{"formula": "HCOOH* dissociation to COOH* and H* on the Ru(0001) surface with 1.9 preadsorbed EtCp ligands per nm²", "case": "supercell area of 1.59 nm²", "xc": "r²SCAN+rVV10//rev-vdW-DF2", "remark": "the same calculation in rev-vdW-DF2 missed its lab check on clean surfaces' barriers; any barrier to entering the layer is left out", "transition-state energy referenced to the vapour-phase reactant [eV]": -0.77}
{"formula": "dissociation step *Mo(C6H6)(CO)3 → *Mo(CO)3 + *C6H6 on O/Mo(110) with 11.4 O atoms per nm² already on the surface", "case": "supercell area of 1.75 nm²", "xc": "r²SCAN+rVV10//rev-vdW-DF2", "remark": "the same calculation in rev-vdW-DF2 missed its lab check on clean surfaces' barriers; the layer has a lower arrangement that the search missed; the surface itself rearranges; the layer rearranges into a higher form than its reference, and a lower one may exist; only an estimate, as no saddle converged", "transition-state energy referenced to the vapour-phase reactant [eV]": 0.26}